Simulation summary

r²SCAN+D4+SOC gives AuZnSrBa<sub>3</sub> in Pmm2 a formation energy of -0.25 eV/atom.
PBEsol predicts that PdMoTi<sub>2</sub> in Fm-3m has a formation energy of -0.42 eV/atom.
LDA gives ScLuCsF<sub>7</sub> in Amm2 (remark: doubtful: it includes the strain energy of another functional's geometry) a formation energy of -4.01 eV/atom.
r²SCAN predicts that AuCs<sub>2</sub>I in R3m has a formation energy of -1.09 eV/atom.
MACE-MPA-0 (machine-learned potential) gives TiRhCu in C2/c a formation energy of -0.47 eV/atom.
PBEsol gives Tl<sub>2</sub>MgCl<sub>4</sub> in C2/m a formation energy of -1.39 eV/atom.
rev-vdW-DF2 predicts that Ca2In in I4/mmm has a formation energy of -0.36 eV/atom.
HSE06 predicts that Ga<sub>3</sub>InAsSb<sub>3</sub> in R3m has a formation energy of -0.24 eV/atom.